DFT results

HSEsol predicts that Sn₂MgCaO₆ (R3) (remark: doubtful: it includes the strain energy of another functional's geometry) has an energy of mixing ΔE_mix (reference states: CaSnO₃ and MgSnO₃, both in space group R3̄) of 14.94 meV per atom.